Simulation summary

| formula | space group | system | theory | remark | result |
|---|---|---|---|---|---|
| B1 MgO | - | point defect Sb_Mg, charge +1, defect conc. 1E20 cm-3, w/o free-carrier scattering | PBEsol (partly with r2SCAN force constants) + T-matrix and Boltzmann transport | the same calculation in r2SCAN missed its lab check on dopants that give free carriers; the defect's scattering is probably a little low | reduction in lattice thermal conductivity at 300 K 34 %; additional thermal resistivity at 300 K 9.3 m K/kW |
| zinc-blende AlP | - | point defect As_Al, charge +2, defect conc. 1E20 cm-3, w/o free-carrier scattering | HSE06 (partly with r2SCAN force constants) + T-matrix and Boltzmann transport | the same calculation in r2SCAN missed its lab check on dopants that give free carriers; the defect's scattering is probably a little low | reduction in lattice thermal conductivity at 300 K 43 %; additional thermal resistivity at 300 K 7.1 m K/kW |
| rhombohedral ZnInGaO4 | R3m | point defect Ge_Ga, ordered cell, q = +1, no phonon-electron scattering, n_def = 1e20 cm⁻³, isotropic average | HSE06 (partly with r2SCAN force constants) + T-matrix and Boltzmann transport | the same calculation in r2SCAN missed its lab check on dopants that give free carriers; the defect's scattering is probably a little low; the real, disordered material conducts heat much less well; probably a little high, from the phonon mesh | reduction in lattice thermal conductivity at 300 K 2.0 %; additional thermal resistivity at 300 K 0.82 m K/kW |
| 4H-SiC | - | point defect N_C, 4H, hex. C site, net charge +1, 1E+20 defects/cc, excl. free-carrier scattering, orientation avg. | r2SCAN + T-matrix and Boltzmann transport | this method missed its lab check on dopants that give free carriers; the defect's scattering is probably a little low | reduction in lattice thermal conductivity at 300 K 3.7 %; additional thermal resistivity at 300 K 0.090 m K/kW |
| beta-Ga2O3 | C2/m | Fe on Ga's site, octahedral Ga site, neutral, 5 unpaired electrons, 1e20 defects/cm³, averaged over directions | PBEsol (partly with r2SCAN force constants) + T-matrix and Boltzmann transport | the same calculation in r2SCAN missed its lab check; leaves out scattering by the defect's spin or reorientation; the change in the bonds probably reaches beyond the atoms calculated; probably a little high, from the phonon mesh | reduction in lattice thermal conductivity at 300 K 0.83 %; additional thermal resistivity at 300 K 0.49 m K/kW |
| diamond cubic Si | - | point defect I_Si, charge +1, defect conc. 1E20 cm-3, w/o free-carrier scattering | r2SCAN + T-matrix and Boltzmann transport | this method missed its lab check on dopants that give free carriers; rough, as its electronic state depends on the k-points | reduction in lattice thermal conductivity at 300 K 66 %; additional thermal resistivity at 300 K 12 m K/kW |
| rutile SnO2 | P42/mnm | point defect Zn_Sn, defects of charge -2 at 1×10²⁰ cm⁻³, no scattering by free electrons or holes, mean over crystal directions | HSE06 (partly with r2SCAN force constants) + T-matrix and Boltzmann transport | the same calculation in r2SCAN missed its lab check on dopants that give free carriers; the defect's scattering is probably a little low; the change in the bonds probably reaches beyond the atoms calculated | reduction in lattice thermal conductivity at 300 K 16 %; additional thermal resistivity at 300 K 4.1 m K/kW |
| beta-Si3N4 | P63/m | Sb on Si's site, charge +1, no free-carrier scattering, 1e20 defects/cm³, averaged over directions | r2SCAN + T-matrix and Boltzmann transport | this method missed its lab check on dopants that give free carriers; the defect's scattering is probably a little low; may not be converged in the phonon mesh; this method makes the pure crystal's conductivity far too high; a defect's relative effect may be much too large | reduction in lattice thermal conductivity at 300 K 65 % |
| zinc-blende GaAs | F-43m | Zr on Ga's site, charge +1, no free-carrier scattering, 1e20 defects/cm³ | HSE06 (partly with r2SCAN force constants) + T-matrix and Boltzmann transport | the same calculation in r2SCAN missed its lab check on dopants that give free carriers; the defect's scattering is probably a little low; from a small supercell, whose images affect the defect strongly | reduction in lattice thermal conductivity at 300 K 45 %; additional thermal resistivity at 300 K 18 m K/kW |
| zinc-blende AlSb | - | point defect Ni_i, neutral charge state, defect density 1×10²⁰ cm⁻³ | HSE06 (partly with r2SCAN force constants) + T-matrix and Boltzmann transport | the same calculation in r2SCAN missed its lab check | reduction in lattice thermal conductivity at 300 K 55 %; additional thermal resistivity at 300 K 18 m K/kW |
| wurtzite AlN | P63mc | Cl on N's site, neutral, Cl relaxed off the site, 1e20 defects/cm³, averaged over directions | r2SCAN + T-matrix and Boltzmann transport | this method missed its lab check; the change in the bonds probably reaches beyond the atoms calculated | reduction in lattice thermal conductivity at 300 K 72 %; additional thermal resistivity at 300 K 7.5 m K/kW |
| diamond (C) | - | point defect Zr_C, neutral charge state, defect density 1×10²⁰ cm⁻³ | r2SCAN + T-matrix and Boltzmann transport | this method missed its lab check | reduction in lattice thermal conductivity at 300 K 83 %; additional thermal resistivity at 300 K 2.0 m K/kW |
| bixbyite In2O3 | Ia-3 | Cr on In's site, C2-symmetric In site, charge +1, 2 unpaired electrons, no free-carrier scattering, 1e20 defects/cm³ | r2SCAN + T-matrix and Boltzmann transport | this method missed its lab check on dopants that give free carriers; the defect's scattering is probably a little low; leaves out scattering by the defect's spin or reorientation | reduction in lattice thermal conductivity at 300 K 6.6 %; additional thermal resistivity at 300 K 5.3 m K/kW |
| zinc-blende InP | - | point defect O_P, charge +1, defect conc. 1E20 cm-3, w/o free-carrier scattering | r2SCAN + T-matrix and Boltzmann transport | this method missed its lab check on dopants that give free carriers; the defect's scattering is probably a little low; the change in the bonds probably reaches beyond the atoms calculated | reduction in lattice thermal conductivity at 300 K 36 %; additional thermal resistivity at 300 K 8.6 m K/kW |
| cubic AlAs | - | point defect P_As, neutral charge state, defect density 1×10²⁰ cm⁻³ | HSE06 (partly with r2SCAN force constants) + T-matrix and Boltzmann transport | the same calculation in r2SCAN missed its lab check | reduction in lattice thermal conductivity at 300 K 36 %; additional thermal resistivity at 300 K 5.6 m K/kW |
| zinc-blende GaP | F-43m | Na on Ga's site, charge -2, no free-carrier scattering, 1e20 defects/cm³ | PBEsol (partly with r2SCAN force constants) + T-matrix and Boltzmann transport | the same calculation in r2SCAN missed its lab check on dopants that give free carriers; the defect's scattering is probably a little low | reduction in lattice thermal conductivity at 300 K 69 %; additional thermal resistivity at 300 K 23 m K/kW |